Simulation summary

| Crystal | Symmetry | Functional | Result |
|---|---|---|---|
| rhombohedral LaMg2Au4Al | R-3m, No. 166 | DFT (r2SCAN) | nearest-neighbour bond length d(Mg–Au) 2.72 angstrom; nearest-neighbour bond length d(Au–Al) 2.73 angstrom; nearest-neighbour bond length d(La–Au) 3.19 angstrom |
| monoclinic Sc8ZnGa2 | C2/m, No. 12 | DFT (r2SCAN) | Drude plasma energy ħΩ_p 1.31 eV; RMS Fermi velocity 1.48 ×10⁵ m/s; ρ_0λ product 46.0 ×10⁻¹⁶ Ω m²; minimum plasma frequency 1.19 eV; largest intraband plasma frequency 1.37 eV; product of resistivity and electron mean free path along the most favourable axis 41.7 ×10⁻¹⁶ Ω m² |
| orthorhombic Rh2CuZn3 | Cmmm, No. 65 | DFT (r2SCAN) | bare conduction-electron plasma energy E_p 4.81 eV; minimum principal-axis bare plasma energy ħω_p,min 4.45 eV; energy of the lowest plasmon mode 14.36 eV; LSPR quality factor −ε′/ε″ (λ = 633 nm) 0.17; solar absorptance α_s (opaque) 41 %; daylight transmittance of a 10 nm film 25 % |
| tetragonal CuMnTaO6 | P4_2nm, No. 102 | DFT (r2SCAN) | mean local plus induced spin moment per Cu atom 1.79 Bohr magnetons; mean local plus induced spin moment per Mn atom 2.91 Bohr magnetons |
| hexagonal CuNiO2 | P6_3/mmc, No. 194 | hybrid DFT (HSE06) | largest sphere-integrated Ni moment magnitude 1.37 Bohr magnetons; largest sphere-integrated Cu moment magnitude 0.29 Bohr magnetons |
| monoclinic Rb2PbSnBr6 | P2_1/c, No. 14 | r2SCAN+rVV10 shifted to the HSE06 gap | refractive index n at 3° from [100] (λ = 589 nm) 2.31; index of refraction along b at a wavelength of 589 nm 2.31; refractive index approximately perpendicular to (001) at a wavelength of 589 nm 2.34 |
| orthorhombic TaCrP | Pnma, No. 62 | DFT (r2SCAN) | size of the spin moment per chromium atom with spin-orbit interaction included 1.67 Bohr magnetons; net spin moment with SOC 1.77 μB per formula unit |
| tetragonal Ba2In5Ge3 | P-4m2, No. 115 | DFT (r2SCAN) | hyperbolic bandwidth 0.06 eV; ⟨ε_2^inter⟩ (800–2500 nm) 37 |